Simulation summary

crystal & space group & theory & result \\
\hline
rhombohedral HfN$_5$Nb$_2$Ta$_2$ & R3m, rhombohedral & DFT-r2SCAN & formation enthalpy -1.21 eV/atom \\
orthorhombic HgTe$_3$Zn$_2$ & Imm2, orthorhombic & Stillinger-Weber (force field) & volume 30.1 A^3/atom \\